First-principles data

At the GFN1-xTB (tight binding) level, Ga₃Al₄P₄As₃ [R3m] shows a C44 of 29.91 GPa, a Poisson's ratio ν_H in the Hill approximation of 0.277, an estimated Vickers hardness (empirical correlation) of 5.235 GPa, a longitudinal acoustic velocity (polycrystalline average) of 5.601 km/s, a polycrystalline transverse sound velocity of 3.111 km/s and a θ_D from elastic constants of 367.9 K.
At the PBE+D3(BJ) level, ordered Hf₀.₅Ti₀.₅S₂ [P-3m1] shows a C44 of 15.52 GPa and a Poisson's ratio ν_H in the Hill approximation of 0.202.